{"compound": "BaPbTeO6", "space_group": "P312, no. 149", "method": "hybrid DFT (HSE06)", "conduction-band effective mass [m₀]": 0.45}
{"compound": "Li4Sc3InTe8", "space_group": "C2/m", "method": "hybrid DFT (HSE06)", "calculated band-gap energy [eV]": 0.53}
{"compound": "NaAgGaAlO4", "space_group": "I-4, no. 82", "system": "I-4 ordering, 33% unlike pairs", "method": "DFT (r2SCAN)", "ΔE_f [eV per atom]": -2.11}
{"compound": "W", "space_group": "Fd-3m, no. 227", "method": "r2SCAN+rVV10", "calculated band-gap energy [eV]": 0.00, "experiment": "W (Im-3m): band gap 0 eV (a metal, no gap)"}